formula	symmetry	theory	result
HfMn6Al6	No. 44	DFT (r2SCAN)	abs(m_spin) on Hf (SOC) 0.15 Bohr magnetons; abs(m_spin) on Mn (SOC) 2.94 Bohr magnetons
Sr6AlIr2O12	No. 12	DFT (r2SCAN)	abs(m_spin) on Ir (SOC) 0.55 Bohr magnetons; net spin magnetisation including spin-orbit coupling 2.57 μB per formula unit
C5H9N2O8Yb	No. 20	r2SCAN+rVV10	abs(m_spin) on Yb (SOC) 0.87 Bohr magnetons; net spin magnetisation including spin-orbit coupling 0.92 μB per formula unit
U2TiS5	No. 62	DFT (r2SCAN)	abs(m_spin) on U (SOC) 2.28 Bohr magnetons; abs(m_spin) on Ti (SOC) 0.45 Bohr magnetons; net spin magnetisation including spin-orbit coupling 5.75 μB per formula unit
Tl2PbRuF8	No. 10	DFT (r2SCAN)	abs(m_spin) on Ru (SOC) 1.12 Bohr magnetons
Rh2Pd3Pt2	C2/m	DFT (r2SCAN)	abs(m_spin) on Rh (SOC) 1.13 Bohr magnetons; abs(m_spin) on Pd (SOC) 0.40 Bohr magnetons; abs(m_spin) on Pt (SOC) 0.44 Bohr magnetons; net spin magnetisation including spin-orbit coupling 4.20 μB per formula unit
FrCuPaS3	No. 63	r2SCAN+rVV10	abs(m_spin) on Pa (SOC) 0.83 Bohr magnetons
Tl2FeSbO6	No. 1	r2SCAN+U	abs(m_spin) on Fe (SOC) 3.44 Bohr magnetons
CaBi2NpO8	No. 65	DFT (r2SCAN)	abs(m_spin) on Np (SOC) 0.97 Bohr magnetons; net spin magnetisation including spin-orbit coupling 1.15 μB per formula unit
CuPt2F12	No. 2	r2SCAN+rVV10	abs(m_spin) on Cu (SOC) 0.98 Bohr magnetons; abs(m_spin) on Pt (SOC) 0.21 Bohr magnetons; net spin magnetisation including spin-orbit coupling 2.53 μB per formula unit
Fr2NaAmF6	No. 225	DFT (r2SCAN)	abs(m_spin) on Am (SOC) 5.20 Bohr magnetons; net spin magnetisation including spin-orbit coupling 5.83 μB per formula unit
Tl3AgPu2O9	P-3m1	r2SCAN+U	abs(m_spin) on Pu (SOC) 1.28 Bohr magnetons
Li3La2NpSe6	No. 12	r2SCAN+rVV10	abs(m_spin) on Np (SOC) 3.57 Bohr magnetons
LiTl2V3F12	No. 166	r2SCAN+U	abs(m_spin) on V (SOC) 1.51 Bohr magnetons; net spin magnetisation including spin-orbit coupling 6.00 μB per formula unit
CrIrO4	No. 109	r2SCAN+U	abs(m_spin) on Cr (SOC) 2.19 Bohr magnetons
Ni6Pt5	P1	DFT (r2SCAN)	abs(m_spin) on Ni (SOC) 0.94 Bohr magnetons; abs(m_spin) on Pt (SOC) 0.33 Bohr magnetons; net spin magnetisation including spin-orbit coupling 6.77 μB per formula unit